* Ni6ScC2Te2 (Pm, no. 6), +2.4% (100) biaxial strain: DFT-PBE near-Fermi-level density of states (DOS, window half-width ≈ 0.4 eV) 0.580 states/eV per atom
* W2Re2SSe7 (P3m1): MS2 near-Fermi-level density of states (DOS, window half-width ≈ 0.4 eV) 0.526 states/eV per atom
* Nb2Hf3O10 (I4/mmm, no. 139), -2.4% (001) biaxial strain: DFT-PBEsol (remark: doubtful: the average over energy may be far from the value at the Fermi level itself, and can even change the other way) near-Fermi-level density of states (DOS, window half-width ≈ 0.4 eV) 0.520 states/eV per atom
* Si6C5Ge (Cm, no. 8), [100]–[010] shear strain: +3%: PBE+D3 near-Fermi-level density of states (DOS, window half-width ≈ 0.4 eV) 0.084 states/eV per atom
* W2Cr5N7 (P-6m2): DFT (r2SCAN) near-Fermi-level density of states (DOS, window half-width ≈ 0.4 eV) 0.791 states/eV per atom
* WHf3O8 (P-4m2, no. 115): DFT (r2SCAN) near-Fermi-level density of states (DOS, window half-width ≈ 0.4 eV) 0.298 states/eV per atom
* CrMnPGe (Cm), -3% uniaxial strain along [100]: LAK (remark: doubtful) near-Fermi-level density of states (DOS, window half-width ≈ 0.4 eV) 0.432 states/eV per atom, largest atomic spin magnetic moment 2.620 μ_B
* PtRh5B6 (R32, no. 155), +0.5% (0001) biaxial strain: DFT (r2SCAN) near-Fermi-level density of states (DOS, window half-width ≈ 0.4 eV) 0.221 states/eV per atom